HSE gives scandium replacing hafnium (ScHf) in HfPdSn [No. 186] (1/12 substitution) a N(E) within ~0.4 eV of E$_F$ of 0.124 states/eV per atom. GGA-PBEsol predicts that zinc replacing cadmium (ZnCd) in BaPt$_2$Cd$_4$ [No. 136] (1/16 substitution) has a N(E) within ~0.4 eV of E$_F$ of 0.363 states/eV per atom. r²SCAN predicts that LaNiSiN [No. 129] has a N(E) within ~0.4 eV of E$_F$ of 0.436 states/eV per atom. r2SCAN+D3(BJ)+SOC predicts that Sr$_2$Pt$_2$Sn [No. 2] has a N(E) within ~0.4 eV of E$_F$ of 0.454 states/eV per atom. HSE03 gives SmRuGe [No. 129] a N(E) within ~0.4 eV of E$_F$ of 0.722 states/eV per atom, a spin polarization around the Fermi energy of 62.73 % and a largest atomic spin magnetic moment of 5.624 μB. HSE predicts that Ga substituting for Al (next to 6 Ag, 7 Al and 1 Y) in YAg5Al7 [C2] (1 in 14) has a N(E) within ~0.4 eV of E$_F$ of 0.220 states/eV per atom. r²SCAN predicts that selenium replacing carbon (SeC) in Ti$_3$AlC [No. 166] (1/7 substitution) has a N(E) within ~0.4 eV of E$_F$ of 0.786 states/eV per atom. r2SCAN+SOC predicts that the point defect C_N (site 2 of 2) in Zr₄AuN₃ [P6₃/mmc] (1 of 18 replaced) has a N(E) within ~0.4 eV of E$_F$ of 0.381 states/eV per atom. HSEsol predicts that a neutral missing zirconium atom (VZr) (13-fold site) in Sc$_3$ZrO [No. 8] (30-atom supercell) has a N(E) within ~0.4 eV of E$_F$ of 0.735 states/eV per atom. HSE predicts that Bi substituting for Sb in NiSnSb [R-3m] (1 in 8) has a N(E) within ~0.4 eV of E$_F$ of 0.393 states/eV per atom. GGA-PBEsol gives MgLaRhSi$_2$ [No. 22] (remark: doubtful: it relaxed to a cell whose proportions differ from the given one's by over 8%) a N(E) within ~0.4 eV of E$_F$ of 0.491 states/eV per atom, a Hill-averaged shear modulus G$_H$ of 62.76 GPa, a Young's modulus (Voigt–Reuss–Hill average) of 158.7 GPa, an elastic constant C$_{11}$ of 164.4 GPa, an elastic constant C$_{12}$ of 88.16 GPa and an elastic constant C$_{13}$ of 77.51 GPa. HISS gives a neutral copper antisite on the zinc site (CuZn) in Hf$_3$Cu$_2$Zn$_3$ [No. 189] (24-atom supercell) a N(E) within ~0.4 eV of E$_F$ of 0.549 states/eV per atom. HSE gives hafnium replacing titanium (HfTi) (site 2 of 2) in Al$_4$Ti$_3$C$_6$ [No. 166] (1/12 substitution) a N(E) within ~0.4 eV of E$_F$ of 0.108 states/eV per atom. GGA-PBEsol gives a neutral Ge vacancy (site 2 of 2) in BaLaRu2Ge2 [P4mm] (24-atom cell) a N(E) within ~0.4 eV of E$_F$ of 0.732 states/eV per atom. r²SCAN predicts that CaCu2AlS4 [I-42m] has a N(E) within ~0.4 eV of E$_F$ of 0.365 states/eV per atom. mBEEF predicts that CuVO$_3$ [No. 204] (remark: doubtful: the average over energy may be far from the value at the Fermi level itself, and can even change the other way) has a N(E) within ~0.4 eV of E$_F$ of 0.493 states/eV per atom. DFT-LDA gives phosphorus replacing tellurium (PTe) in Sc$_4$CuTe [No. 11] (25% P substitution) a N(E) within ~0.4 eV of E$_F$ of 1.186 states/eV per atom. HISS gives a neutral zirconium antisite on the aluminum site (ZrAl) (14-fold site) in ZrFe$_4$Al$_8$ [No. 12] (26-atom supercell) a N(E) within ~0.4 eV of E$_F$ of 0.286 states/eV per atom, a spin polarization around the Fermi energy of -20.00 %, a total magnetic moment per cell of 16.96 μB and a largest atomic spin magnetic moment of 2.664 μB. r²SCAN gives a neutral Rh vacancy in SrRhIrGe2 [I-4m2] (25-atom cell) a N(E) within ~0.4 eV of E$_F$ of 0.311 states/eV per atom. r2SCAN+SOC gives La$_2$Ni$_3$IrGe$_4$ [No. 35] a N(E) within ~0.4 eV of E$_F$ of 0.636 states/eV per atom. MS-PBEl gives a neutral sulfur antisite on the indium site (SIn) in Sc$_4$InC$_2$S [No. 187] (32-atom supercell) a N(E) within ~0.4 eV of E$_F$ of 0.242 states/eV per atom. r²SCAN predicts that SrMo$_4$W$_2$S$_8$ [No. 2] (remark: doubtful: the cells may differ in a second way, such as a distortion that only some of them made, so their differences needn't come from the stated change) has a N(E) within ~0.4 eV of E$_F$ of 0.417 states/eV per atom and a mixing energy relative to SrMo$_6$S$_8$ and SrW$_6$S$_8$ in the R$\bar{3}$ structure of -13.85 meV per atom. MS-B86bl predicts that MgZr$_3$Ti$_2$ [No. 123] has a N(E) within ~0.4 eV of E$_F$ of 1.090 states/eV per atom. TASK predicts that ordered W$_{1.5}$Mo$_{1.5}$Pt [No. 99] has a N(E) within ~0.4 eV of E$_F$ of 0.722 states/eV per atom. r²SCAN predicts that cadmium replacing aluminum (CdAl) (next to 1 Al and 4 Au) in Ba$_2$Au$_2$Al$_6$Si$_3$ [No. 107] (1/12 substitution) has a N(E) within ~0.4 eV of E$_F$ of 0.314 states/eV per atom. GGA-PBEsol gives Ag substituting for Cu in ZrCuGe [P4/nmm] (1 in 8) a N(E) within ~0.4 eV of E$_F$ of 0.399 states/eV per atom. GGA-PBEsol gives RuPt [No. 166] a N(E) within ~0.4 eV of E$_F$ of 1.288 states/eV per atom. HSE predicts that W substituting for Ta in TiTa2B4 [Immm] (1 in 10) has a N(E) within ~0.4 eV of E$_F$ of 0.175 states/eV per atom. HISS gives a neutral missing titanium atom (VTi) (site 2 of 3) in Ti$_3$TaWC$_5$ [No. 160] (40-atom supercell) a N(E) within ~0.4 eV of E$_F$ of 0.187 states/eV per atom. r2SCAN+rVV10 predicts that titanium replacing scandium (TiSc) in ScNbAs [No. 129] (1/8 substitution) has a N(E) within ~0.4 eV of E$_F$ of 0.541 states/eV per atom. HISS predicts that a neutral missing phosphorus atom (VP) (next to 6 Pd and 3 Sc) in ScPdP [No. 157] (27-atom supercell) has a N(E) within ~0.4 eV of E$_F$ of 0.150 states/eV per atom. HSE predicts that SrMo$_{17}$C$_{18}$ [No. 160] has a N(E) within ~0.4 eV of E$_F$ of 0.302 states/eV per atom.